Calculations on ordered GdCoSi₂.₅Ge₀.₅ in Amm2 with PBEsol yield a ΔE_mix vs. I4mm GdCoSi₃ and I4mm GdCoGe₃ of -0.297 meV atom⁻¹, a VRH Poisson's ratio of 0.254, a polycrystalline longitudinal elastic wave velocity vl of 5.784 km s⁻¹, a transverse sound velocity vt of the polycrystalline aggregate of 3.320 km s⁻¹ and a Debye characteristic temperature from elastic data of 438.9 K.